Simulation summary

| formula | theory | remark | migration barrier of the pair of substitutional Mg and a vacancy on Rh sites [eV] |
|---|---|---|---|
| transgranular (lattice) diffusion of Mg in fcc Rh | DFT-r2SCAN | this method missed its lab check | 1.85 |